1. CsCl-type RhAl: r2SCAN Drude plasma energy (mean over directions) 4.983 eV, resistivity times mean free path, ρλ (mean over directions) 17.35 10⁻¹⁶ Ω m²
2. AgSn<sub>2</sub> in Fm-3m, constrained to the PtSn<sub>2</sub> lattice: r2SCAN Drude plasma energy (mean over directions) 8.596 eV, resistivity times mean free path, ρλ (mean over directions) 8.871 10⁻¹⁶ Ω m²
3. rhombohedral Sb in R-3m, (10-10) in-plane biaxial strain of -2%: PBEsol Drude plasma energy (mean over directions) 3.350 eV, energy relative to the unstrained cell 5.096 meV/atom, mean in-plane stress, positive in tension -1.443 GPa
4. SrCd in Pm-3m, +3.38% shear strain between [001] and [110]: RPBE (remark: doubtful: the differences between the cells may be largely numerical noise or rounding) Drude plasma energy (mean over directions) 4.981 eV, resistivity times mean free path, ρλ (mean over directions) 14.92 10⁻¹⁶ Ω m²
5. B2 IrAl in Pm-3m: PBE Drude plasma energy (mean over directions) 4.393 eV, resistivity times mean free path, ρλ (mean over directions) 22.80 10⁻¹⁶ Ω m²
6. AlB2-type TiB<sub>2</sub> in P6/mmm: PBEsol (remark: doubtful) Drude plasma energy (mean over directions) 3.525 eV, Drude plasma energy (in the basal plane) 3.620 eV, Drude plasma energy (along c) 3.326 eV
7. rock-salt HfC: r2SCAN Drude plasma energy (mean over directions) 3.667 eV, resistivity times mean free path, ρλ (mean over directions) 28.03 10⁻¹⁶ Ω m², Poisson's ratio (Hill average) 0.185, longitudinal speed of sound in a polycrystal 6.326 km/s, transverse speed of sound in a polycrystal 3.932 km/s, elastic Debye temperature 556.1 K; vs measured: Poisson's ratio = 0.18 (298 K), Debye temperature = 549 K (NaCl type, calorimetric)
8. Ag<sub>2</sub>CuAl in I-4m2: r2SCAN Drude plasma energy (mean over directions) 8.446 eV, Drude plasma energy (in the basal plane) 8.834 eV, Drude plasma energy (along c) 7.611 eV, resistivity times mean free path, ρλ (mean over directions) 8.520 10⁻¹⁶ Ω m², resistivity times mean free path, ρλ (in the basal plane) 7.906 10⁻¹⁶ Ω m², resistivity times mean free path, ρλ (along c) 10.09 10⁻¹⁶ Ω m²